Calculations on Pd_{i} in hexagonal TaSi2 [P6222, hexagonal] with DFT-r2SCAN (remark: not checked against measurements) yield a Pd defect formation energy (reference: elemental bulk Pd) of 3.09 eV.